With hybrid DFT (HSE06), we obtain for tetragonal Rh4Fe (space group I4/m) (remark: not the ground state) a lowest zone-center optical phonon frequency (negative if imaginary) of 151.8 cm^-1.
Calculations on LaCuSnS3 (space group Ama2) with DFT (PBEsol) (remark: without LO-TO splitting) yield a top zone-centre optical mode of 289 cm^-1.
Calculations on BaSrSn2N4 (space group I-4) (+1% uniaxial strain along [110]) with r2SCAN+rVV10 yield a cell volume per atom of 17.5 A^3/atom.
With DFT (r2SCAN), we obtain for TiVCr4 (space group F-43m) a density ρ of 6.649 g/cm^3, an average nearest-neighbor distance of 2.519 Å, an a-axis lattice constant of 6.742 Å and an avg. NN distance at the V site (16 neighbors) of 2.826 Å.
With DFT (r2SCAN), we obtain for SrPtSb-type BaPtAs (remark: without LO-TO splitting) a top zone-centre optical mode of 191 cm^-1.
With PBEsol+SOC, we obtain for Rb2SrCdAs2 (space group P-4m2) a calculated direct band gap of 0.425 eV.
With MS1, we obtain for tetragonal Ga2Se2Te (space group I4_1md) (+4.5% biaxial strain in (100), no Poisson relaxation) a strain energy per atom of 18.83 meV atom⁻¹ and an average in-plane normal stress (+ tensile, − compressive) of 2.273 GPa.
With r2SCANh, we obtain for Ag2TiF6 (space group P-31m) a calculated direct band gap of 3.999 eV.
Calculations on tetragonal AgMn2AlO4 (space group I-42m) with mBEEF (remark: not the ground state) yield a largest atomic spin magnetic moment of 4.521 μ_B.
Calculations on orthorhombic Ag2HgSnSe2Te2 (space group Fmm2) with DFT (r2SCAN) yield an a-axis lattice constant of 8.756 Å, a lattice constant b of 8.999 Å, a lattice constant c of 12.61 Å, a density ρ of 6.340 g/cm^3, an average nearest-neighbor distance of 2.672 Å and an average bond length from Ag to its 4 closest atoms of 2.711 Å.
With PET-OMat-S (machine-learned potential), we obtain for rhombohedral Pb3GeSi6 (space group R3m) a cell volume per atom of 26.6 A^3/atom.
Calculations on rhombohedral BS with DFT-LDA yield a cell volume per atom of 13.1 A^3/atom.